Formula & System & Functional & Shortest bond distance d(In–F) [Å] & Longest In–F bond distance [Å] & In–OH2 bond length [Å] \\
\hline
aqueous [InF4(H2O)2]⁻ & octahedral, singlet & B3LYP-D4/C-PCM with no outer waters & 2.068 & 2.074 & 2.324 \\
aqueous [InF5(H2O)]²⁻ & octahedral, singlet & B3LYP-D4/C-PCM with no outer waters & 2.093 & 2.098 & 2.366 \\